We ran HSE on Mg1 S3 Zn2 (Cmc21) and found that its volume is 20.9 Å³ per atom. We ran r²SCAN on Co4 Ge1 Mn3 (I4/mmm) and found that its bulk modulus is 206 GPa. We ran r²SCAN on Mg1 S4 Sc2 (Fd-3m) and found that its formation energy is -2.06 eV per atom. When the (221) surface of L12 Pt3In (Pm-3m) is calculated with r²SCAN, the work function is 4.78 eV. We ran HSE on Al4 Bi2 O9 (Pbam) and found that its calculated least direct gap is 4.10 eV. We ran r²SCAN on cubic perovskite RbPaO3 and found that its formation energy is -3.36 eV per atom. We ran HSE on Ba3H5I (R3m) and found that its calculated band gap is 1.68 eV. We ran GGA-PBEsol on Ge2 Hf3 (P4/mbm) and found that its formation energy is -0.77 eV per atom. When Au1 Gd1 (Cmcm) is calculated with r²SCAN, the largest atomic moment is 7.14 μB, the magnetisation is 0.00 T, the size of the spin polarisation at Fermi level is 0.00 % and the lead of parallel spins over the best other order is -19 meV per magnetic atom. When Ca1 In2(10-12) (P63/mmc) is calculated with r²SCAN+rVV10, the work function is 3.52 eV. We ran r²SCAN on a dilute V solute in Ti3AlC2 (P63/mmc) and found that its heat of solution of V is -0.70 eV, its heat of solution of V at saturation is -0.02 eV and its change of volume by one atom of V is -3.2 Å³. We ran r²SCAN on Ca1 Cu2 Mg4 (P42/mnm) and found that its shear modulus is 22 GPa and its Young's modulus is 58 GPa. When Ir1 Re5 Ti6 (Immm) is calculated with r²SCAN, the formation energy is -0.58 eV per atom. We ran r²SCAN+rVV10 on Cu2CdSiTe2Se2 (C2) and found that its flatness of the equilibrium shape is 1.277, its share of the equilibrium shape on its main form of face is 22 % and its mean surface energy of the equilibrium shape is 0.53 J/m². We ran r²SCAN+rVV10 on Br4 Cs6 S1 (R-3c) and found that its formation energy is -1.78 eV per atom. When Cd4 Hg1 Te5(001) (I-4m2) is calculated with r²SCAN+rVV10, the ionization energy is 5.55 eV. We ran r²SCAN on Bi1 Cu1 O1 Te1 (P4/nmm) and found that its density is 8.83 g/cm³, its energy above competing phases is 23 meV/atom, its cohesive energy is 3.41 eV/atom and its states at Fermi level is 0.02 per eV per atom. We ran r²SCAN on Mg3 Mo1 N4 (Pmn21) and found that its flatness of the equilibrium shape is 1.17 and its mean surface energy of the equilibrium shape is 1.43 J/m². We ran r²SCAN+rVV10 on α-WO3 (P4/nmm) and found that its magnetic moment is 0.00 μB per atom. When Al2 Fe1 Ni5 (Pbam) is calculated with r²SCAN, the density is 7.48 g/cm³, the energy above competing phases is 16 meV/atom, the cohesive energy is 4.77 eV/atom and the states at Fermi level is 0.45 per eV per atom. We ran r²SCAN on Al3 O5 Y12 (Ia-3d) and found that its shear modulus is 38 GPa and its Young's modulus is 98 GPa. When Al1 B53 Y27 (P-6m2) (without spin polarization) is calculated with r²SCAN, the density is 5.00 g/cm³, the cohesive energy is 6.08 eV/atom and the states at Fermi level is 0.29 per eV per atom. When Al2 Mg1 Se4 (R-3m) is calculated with r²SCAN, the calculated least direct gap is 1.73 eV and the calculated band gap with spin-orbit coupling is 1.61 eV. When Al15 Fe1 Mg8 O32 (R-3m) is calculated with r²SCAN (remark: the magnetic order is undecided), the magnetic moment is 0.09 μB per atom. When GaAl2N3 (Cm) is calculated with DD-RSH-CAM with spin-orbit coupling, the calculated excess of the least direct gap over the band gap by DD-RSH-CAM is 0.00 eV. When AgAlGeSe4 (I-4) is calculated with HSE, the calculated band gap is 2.39 eV. As measured, AgAlGeSe4 (phase not stated) has a band gap of 2.02 eV. When Ge1 Li1 Te2 (P-1) (start: r²SCAN) is calculated with GW (G0W0@r²SCAN), the calculated band gap is 1.29 eV. When Ag2Mo2O7 (P-1) is calculated with r²SCAN, the density is 5.90 g/cm³, the energy above competing phases is 0 meV/atom and the cohesive energy is 4.95 eV/atom. We ran r²SCAN on In1 Mn1 O3 (P63/mmc) and found that its density is 6.27 g/cm³, its energy above competing phases is -4 meV/atom and its cohesive energy is 4.80 eV/atom. When Y2Co5B4 (Fmmm) is calculated with r²SCAN, the largest atomic moment is 0.55 μB, the magnetisation is 0.05 T, the size of the spin polarisation at Fermi level is 38 % and the lead of parallel spins over the best other order is 20 meV per magnetic atom. When Nb1 O8 Ti4(20-1) (Cm) is calculated with r²SCAN+U+rVV10, the surface energy is 0.83 J/m². When Ga2 S4 Sr1 (Cccm) is calculated with r²SCAN+rVV10, the density is 3.61 g/cm³, the energy above competing phases is 14 meV/atom and the cohesive energy is 4.27 eV/atom.